DFT results

We ran r2SCAN on r2SCAN+rVV10 geometries on a C atom (bonded to H, O and 2 C; C-O 1.42 Å, C-C 1.52 Å) of intact adsorbed Ti(OiPr)4 on bare Cu(111) (coverage 0.67 per nm²) and found that its Bader charge on C in the ground state is 0.53 e.